DFT results

[transition-state theory on HSE06-D3(BJ)//r2SCAN+rVV10] methyl-terminated amorphous SiO2 with residual OH (2.8 Si-CH3 and 1.4 OH per nm²), a model of SiOCH, reaction O-[C3H9Si]* + Ru(EtCp)2 → O-Ru(EtCp)* + [C3H9Si]EtCp (Ru(EtCp)2 = bis(ethylcyclopentadienyl)ruthenium) at a full inhibitor layer of (diethylamino)trimethylsilane (bound by SiMe3(NEt2) + H* → SiC3H9* + C4H11N; 0.7 per nm²), 1.45 nm² cell, gas at 10 Pa (remark: not checked against measurements; from a constrained structure, not a true saddle; one patch of a glass that a learned potential made; the slab may have a lower form; with estimated vibrations): log10 of the forward rate constant from the adsorbed state (s⁻¹) at 250 °C = -31.7